## La1 Ni4 Zn2 (100) surface in I4/mmm, film 9.3 angstroms in thickness
DFT (r2SCAN) results
average nearest-neighbor distance: 2.454 Å
film thickness measured between the outermost atomic centers: 8.309 Å
minimum interatomic distance: 2.278 Å

## rock salt strontium sulfide (001) surface in Fm3̄m, film 9.0 angstroms in thickness
DFT (r2SCAN) results
average nearest-neighbor distance: 2.994 Å
film thickness measured between the outermost atomic centers: 6.046 Å
minimum interatomic distance: 2.964 Å

## Nb4Mo in I4/m, (110) surface, 5.1 Å film
DFT (r2SCAN) results
average nearest-neighbor distance: 2.707 Å
film thickness measured between the outermost atomic centers: 3.604 Å
minimum interatomic distance: 2.683 Å

## Nb1 O4 V1 (100) surface in P4̄2₁m, film 9.4 angstroms in thickness
DFT (r2SCAN) results
average nearest-neighbor distance: 1.902 Å
film thickness measured between the outermost atomic centers: 9.125 Å
minimum interatomic distance: 1.852 Å

## Mg3Ga in Pm-3m, (311) surface, 11.7 Å film
DFT (r2SCAN) results
average nearest-neighbor distance: 2.858 Å
film thickness measured between the outermost atomic centers: 10.31 Å
minimum interatomic distance: 2.662 Å

## Al5 Mn1 (101̄0) surface in P6̄2m, film 4.0 angstroms in thickness
DFT (r2SCAN) results
average nearest-neighbor distance: 2.659 Å
film thickness measured between the outermost atomic centers: 2.789 Å
minimum interatomic distance: 2.633 Å

## MgCd4O5 in I-4, (100) surface, 11.8 Å film
DFT (PBEsol) results
average nearest-neighbor distance: 2.052 Å
film thickness measured between the outermost atomic centers: 10.88 Å
minimum interatomic distance: 1.934 Å

## Pd8Cu, (110) film, about 12 Å thick ({100} on the underlying cubic axes), with Pt for the outermost Pd
DFT (PBEsol) results
average nearest-neighbor distance: 2.673 Å
height difference Δz between the highest and lowest atoms: 9.554 Å
substituent–host NN distance in the slab: 2.663 Å